Computed values

crystal; space group; case; theory; remark; result
SnSiO4; Pmn21; +1.5% biaxial strain in the (100) plane; GW (G0W0 from PBE); -; calculated E_g 3.71 eV
MgHfO3; No. 140; -; DFT (LDA); doubtful; hole effective mass m_h* harmonically averaged over directions 0.828 m₀
Co3NiSi8; Cmmm; +2% uniaxial strain along [100]; GFN1-xTB (tight binding); -; average volume per atom 14.0 Å³/atom
CoCu2; No. 164; 4 GPa; optB88-vdW; -; "DOS within ~0.2 eV of E_F 0.748 states/eV per atom; average Fermi velocity 3.990 10⁵ m/s; electron spin polarization in an energy window around E_F -51.51 %; highest spin magnetic moment among all atomic sites 1.404 μ_B"